DFT results

dissociative ionization of gas-phase BFCl by electron impact to give BF⁺ + Cl + 2e⁻ was studied in r2SCAN-D4//ωB97X-D3(BJ) (remark: not checked against measurements), where its thermochemical threshold at 0 K equals 13.99 eV.